## Pb4MgTiNb2O12 in Pmm2
DFT (r2SCAN) results
b-axis electron effective mass: 0.81 m₀
electron mass parallel to the c-axis: 1.9 m₀
effective electron mass in the a direction: 2.7 m₀

## orthorhombic W₃Rh₃Pt₂ in Pmmm
DFT (r2SCAN) results
real part of the dielectric constant at a wavelength of 633 nm: -6.7
imaginary permittivity ε″ at 633 nm: 41

## Fr2TaBr6 in Fm-3m
hybrid DFT (HSE06) results
size of the largest magnetic moment inside any tantalum atomic sphere: 0.62 μB

## CuF2 in Cmmm
r²SCAN+U results
principal component of the electric field gradient at the copper site: -19.4 ×10²¹ V/m²
EFG asymmetry parameter η at the Cu site: 0.28
absolute value of the nuclear quadrupole coupling constant of copper: 103 MHz
highest zero-field quadrupole resonance frequency of the Cu nuclei: 52.4 MHz

## monoclinic NiCu₂Ga₈ in C2/m
DFT (r2SCAN) results
ε_2 at 0.5 eV excluding the intraband (Drude) term: 146
ε_2 at 0.75 eV excluding the intraband (Drude) term: 76
ε_2 at 1 eV excluding the intraband (Drude) term: 67
ε_2 at 1.25 eV excluding the intraband (Drude) term: 51
ε_2 at 1.5 eV excluding the intraband (Drude) term: 40
ε_2 at 2 eV excluding the intraband (Drude) term: 25

## tetragonal Ca₂Ir₃AgGe₄ in P4̄m2
DFT (r2SCAN) results
CIELAB lightness: 80
colour parameter a*: 5
color parameter b*: 10
chroma C*: 11

## tetragonal SrMgSb₂ in P4/nmm
r²SCAN+rVV10 results
Fermi-level density of states g(E_F) in the presence of SOC: 0.18 per eV per atom

## WFeB in P-62m
DFT (r2SCAN) results
atomic volume: 10.4 A^3/atom

## monoclinic Pb₂Te₂O₇ in Cm
DFT (r2SCAN) results
principal component of the electric field gradient at the lead site: 7.72 ×10²¹ V/m²
EFG asymmetry parameter η at the Pb site: 0.51

## tetragonal Ta₅GeSi₂ in I4/mcm
DFT (r2SCAN) results
unscreened intraband plasma energy: 4.05 eV
minimum unscreened plasma energy over polarizations: 3.99 eV
lowest plasmon frequency: 20.95 eV
opaque-surface solar absorptance α_sol: 43 %
light transmittance τ_v of a 10 nm layer: 25 %
spectral width of the hyperbolic regime: 0.00 eV

## monoclinic Rh₃PtGa₂ in P2/m
DFT (r2SCAN) results
ε_2 at 3 eV excluding the intraband (Drude) term: 13
ε_2 at 5 eV excluding the intraband (Drude) term: 7.1

## monoclinic CsB₃O₃F₂(OH)₂ in P2₁/c
DFT (r2SCAN) results
2p-projected electron count per O site in the occupied bands: 4.9
occupied O 2p band center relative to the valence band maximum: -2.62 eV
2p-projected electron count per F site in the occupied bands: 5.6
occupied F 2p band center relative to the valence band maximum: -3.02 eV